| crystal | symmetry | functional | result | observed |
|---|---|---|---|---|
| Cu2 F6 K1 | I4$_1$/amd, tetragonal | r2SCAN | net spin moment 0.00 μB/atom | - |
| H4 I7 N1 | R3m, rhombohedral | HSE06 | calculated VBM–CBM gap 2.35 eV | - |
| LiSr2Pt3 | R-3m | rev-vdW-DF2 | mass density 10.74 g/cm3; energy relative to competing phases -10 meV per atom; electronic density of states at the Fermi level N(E$_F$) 0.55 per eV per atom | - |
| MnF4 | P-1 | r²SCAN+U | E$_{form}$ -2.38 eV per atom | MnF4 (phase not stated): formation enthalpy -1108 kJ/mol, or -2.297 eV/atom (298 K) |
| Ac1 O8 Rb3 V2 | P$\bar{3}$m1, trigonal | r2SCAN | net spin moment 0.00 μB/atom | - |
| monoclinic potassium hexabromotellurate(IV) | - | HSEsol | net spin moment 0.00 μB/atom | - |
| Br6 Cr1 Cu4 Te1 | I$\bar{4}$m2, tetragonal | r²SCAN+U | V/N 29.3 A^3/atom | - |
| manganese sulphate | Cmcm, orthorhombic | r2SCAN | net spin moment 0.00 μB/atom | - |